{"compound": "phosphosilicate glass (PSG) with P:Si = 1:8 (Si32P4O74 model)", "system": "reaction P=O + HF → P(F)-OH of one molecule with one P=O bond, at one 1.45 Å bond picked as typical, with the attacked P bonded to O at 1.45, O at 1.57, O at 1.57 and O at 1.58 Å, and the double bond's O to 1 P, at the transition state", "method": "r²SCAN+rVV10", "remark": "the glass is a bond-switching model", "imag. freq. (rest of host fixed) [1/cm]": 404, "distance from the attacked P to the double bond's O [Å]": 1.54, "r(P_attacked–F_molecule) [Å]": 2.14, "d(F_molecule–H_transferred) [Å]": 1.42, "distance from the double bond's O to the transferred H [Å]": 1.05}